First-principles data

When the (100) facet of TiAgAl2 in I-4m2 (5.8 Å film) is calculated with WC, the WF is 4.09 eV. We ran r2SCAN0 on Mn substituting for Cd in MgCdHgTe3 in P-4m2 (1 in 4) and found that its computed largest energy gap near the Fermi level is 2.138 eV, its computed HOMO-LUMO gap is 2.138 eV, its net spin magnetisation per cell is 5 μB and its largest single-site spin moment (m_max) is 4.542 μB. We ran r2SCAN+D3(BJ) on MoVS3Se in Pm and found that its lattice parameter a is 5.562 Å, its lattice parameter b is 3.202 Å, its c is 12.26 Å, its ρ is 4.898 g cm⁻³, its avg. NN distance rNN is 2.375 Å and its lattice angle β of the conventional cell is 90.62 degrees. When Cs-site Rb in Cs2MgSnTe4 in I-42m (1 in 8) is calculated with mTASK, the computed largest energy gap near the Fermi level is 2.153 eV and the computed HOMO-LUMO gap is 2.153 eV. We ran r2SCAN on W substituting for Ag in Ti2Ag in I4/mmm (1 in 9) and found that its lattice parameter a is 2.996 Å, its c is 11.33 Å, its ⟨dNN⟩ (dopant site, 12-fold coordination) is 2.885 Å and its relative change in volume per atom is -0.720 %. When the (11-20) facet of Ta4Al2CN in P-3m1 (7.5 Å film) is calculated with HISS, the D(E) averaged from about 0.2 eV below to about 0.2 eV above EF is 0.440 states/eV per atom. When a neutral Cu monovacancy (site 1 of 5) in Ti6Cu5Al in P4mm (48-atom cell, from the pure elements) is calculated with r2SCAN+rVV10, the energy of formation is 1.39 eV. We ran PBEsol on the (110) facet of ScBiSe in P4/nmm (5.4 Å film) (remark: doubtful) and found that its D(E) averaged from about 0.2 eV below to about 0.2 eV above EF is 0.577 states/eV per atom.